First-principles data

EV93 run on lanthanum iridium germanide (LaIr₂Ge₂) [#129], neutral Ge monovacancy (V(Ge)) (5-fold site), 30-atom cell finished: electronic DOS in a window of about ±0.4 eV centered on the Fermi energy = 0.540 states/eV per atom
HISS run on intermetallic Sc₄Pd₂AgIn [#166], neutral Sc antisite on the In site (Sc(In)), 32-atom cell (remark: doubtful: the average over energy may be far from the value at the Fermi level itself, and can even change the other way) finished: electronic DOS in a window of about ±0.4 eV centered on the Fermi energy = 0.483 states/eV per atom
r²SCAN run on titanium telluride (Ti₅Te₈) [#12], neutral Ti monovacancy (V(Ti)) (7-fold site), 26-atom cell finished: electronic DOS in a window of about ±0.4 eV centered on the Fermi energy = 0.618 states/eV per atom
r²SCAN run on scandium copper nickel germanide (Sc₂Cu₅NiGe) [#8] finished: electronic DOS in a window of about ±0.4 eV centered on the Fermi energy = 0.448 states/eV per atom, ΔE_mix vs. C2/m Sc₂Ni₆Ge and C2/m Sc₂Cu₆Ge = -12.57 meV/atom
GGA-PBEsol run on intermetallic CoNi₂ [#71], neutral Ni monovacancy (V(Ni)), 27-atom cell finished: electronic DOS in a window of about ±0.4 eV centered on the Fermi energy = 1.180 states/eV per atom, degree of spin polarisation around E_F = -64.59 %, M_tot per cell = 25.74 μ_B, highest spin magnetic moment among all atomic sites = 1.807 μ_B
DFT-LDA run on ε-Fe₅Al₈ finished: electronic DOS in a window of about ±0.4 eV centered on the Fermi energy = 0.615 states/eV per atom, degree of spin polarisation around E_F = -50.10 %, highest spin magnetic moment among all atomic sites = 1.675 μ_B
r²SCAN run on AlB2-type HfB₂ finished: electronic DOS in a window of about ±0.4 eV centered on the Fermi energy = 0.093 states/eV per atom
HSE run on intermetallic La₂PtCu₃Al₄ [#115] finished: electronic DOS in a window of about ±0.4 eV centered on the Fermi energy = 0.532 states/eV per atom
TM run on intermetallic Mg₈Pd₂Sn₃ [#65], neutral Mg monovacancy (V(Mg)) (9-fold site), 26-atom cell finished: electronic DOS in a window of about ±0.4 eV centered on the Fermi energy = 0.365 states/eV per atom
r²SCAN run on BaMgAu [P31m], neutral Mg-on-Ba antisite, 27-atom cell finished: electronic DOS in a window of about ±0.4 eV centered on the Fermi energy = 0.604 states/eV per atom
optB88-vdW run on ScAsTe [#129], neutral Sc interstitial (Scᵢ), 24-atom cell finished: electronic DOS in a window of about ±0.4 eV centered on the Fermi energy = 0.185 states/eV per atom
WC run on tantalum vanadium carbide (Ta₄V₂C₃) [#156], neutral O in an interstitial position (Oᵢ), 36-atom cell finished: electronic DOS in a window of about ±0.4 eV centered on the Fermi energy = 0.450 states/eV per atom